First-principles data

- H-terminated Ge(111) (one H per surface Ge atom), ordered monolayer of the alkyne C20H38 (Ge-H* + R-C≡CH → Ge-CH=CHR*, R = octadecyl), 4.81 molecules per nm², 2 per cell: optB88-vdW on rev-vdW-DF2 geometries (remark: not checked against measurements) energy change per molecule on reaction of the gas with the uncoated surface (negative if energy is released) -4.12 eV
- Ga<sub>2</sub>O<sub>3</sub> in the amorphous phase, O atom (bonded to 3 Ga; 2.92 Å from the defect) at an O vacancy holding one H (charge -1; as H on metal; the missing O was bonded to 3 Ga; nearest metals Ga at 1.6 Å, Ga at 1.9 Å, Ga at 2.1 Å, Ga at 3.2 Å and Ga at 3.4 Å): DFT-r2SCAN (remark: such values missed their lab check; a learned potential made the glass; metals trap two of the electrons) ¹⁷O C_Q 5.09 MHz, electric-field-gradient (EFG) asymmetry η 0.88
- the gas-phase protolysis SiI2(OCH3)2 + HI → SiI3OCH3 + CH3OH: transition-state theory with Eckart tunneling on ωB97M-V//ωB97X-D3(BJ) (remark: this method missed its lab check on rates) log₁₀[k<sub>∞</sub>(100 °C)/(cm³ molec⁻¹ s⁻¹)] -26.8, log₁₀[k<sub>∞</sub>(200 °C)/(cm³ molec⁻¹ s⁻¹)] -24.1, log₁₀[k<sub>∞</sub>(300 °C)/(cm³ molec⁻¹ s⁻¹)] -22.4, log₁₀[k<sub>∞</sub>(400 °C)/(cm³ molec⁻¹ s⁻¹)] -21.1
- single Co adatom at a square-microfacet (A-type) step on the Pd(111) surface: transition-state theory on PBEsol (remark: the same calculation in r2SCAN+rVV10 missed its lab check on barriers; the adatom is metastable, as it's lower once it enters or rearranges the surface) on-terrace surface-diffusion hopping rate per path at 25 °C 1.3e+10 s⁻¹, on-terrace surface-diffusion hopping rate per path at 100 °C 3.9e+10 s⁻¹, on-terrace surface-diffusion hopping rate per path at 250 °C 1.4e+11 s⁻¹
- Nb (space group Im-3m), Mo on Nb's site: DFT-PBEsol (remark: this method missed its lab check) relaxation volume ΔV<sub>rel</sub> -2.6 Å3
- cation-codoped polar orthorhombic HfO<sub>2</sub> containing Al (6.25% of cation sites) and V (6.25% of cation sites), stress-free, one quasi-random Hf28Al2V2O64 cell, uniform polarization reversal with the polar and spacer layers swapping roles: DFT (LDA) (remark: not checked against measurements) barrier height for polarization switching 55.9 meV per formula unit, relative energy of the reversed state (initial state = 0, dopants not redistributed) -5.6 meV per formula unit, P<sub>sp</sub> (half the switching charge along c) 46.2 μC cm⁻²
- hydroxylated α-Al<sub>2</sub>O<sub>3</sub>(0001) slab carrying 15.3 bridging OH groups per square nanometer of surface, C atom (in C4H10AlO4; bonded to 3 H and C; one of 2 alike) of the adsorbed product of the step O-AlMe(OiPr)* + O3 → O-AlMe(OCMe2-OOOH)* (earlier: AlMe2(OiPr) monomer binds at O-H and loses Me as CH4), coverage 0.73 per nm²: r²SCAN ΔSCF on r²SCAN+rVV10 geometries (remark: its lab check passed, but had no case like this; the product may have lower forms) C 1s BE (vs. E<sub>vac</sub> of the adsorbate-free surface, one-point calibration to experiment) 289.03 eV
- Zn<sub>2</sub>SnO<sub>4</sub> (P<sub>4122</sub>) doped with 1.5×10^21 cm^-3 Ce on Sn sites (12.5% substitution), periodic array of neutral dopants, at the undoped r2SCAN lattice, no spin-orbit coupling: LAK on r²SCAN geometries (remark: not checked against measurements) computed average position of the impurity-derived gap band with respect to the valence band top 2.29 eV, computed E<sub>bottom</sub>(in-gap impurity band) − E<sub>V</sub> 2.29 eV, computed energy above the VBM of the top of the impurity band in the bandgap 2.29 eV, filling factor of the impurity band within the energy gap 0.0 %, in-gap IB weight on Ce 99 %, fraction of the in-gap impurity band localized on the nearest neighbors of Ce 0.0 %